Calculations on a Br atom (bonded to Si, and to 2 Hf of the surface) of intact adsorbed SiBr4 on hydroxylated monoclinic HfO$_{2}$($\bar{1}$11) surface (2.3 terminal OH/nm², 2.3 bridging OH/nm²) (adsorption density 0.76 nm⁻²) with r2SCAN on r2SCAN+rVV10 geometries (remark: partly dissociated, with a bond stretched by over 18%; at best metastable, as a reacted form is lower) yield a Bader charge of Br (ground state) of -0.64 e, a Bader charge of Br (with the core hole, counting its charge) of 0.02 e and an adsorbate's gain of Bader electrons with the core hole (which overstates the charge transfer) of 0.22.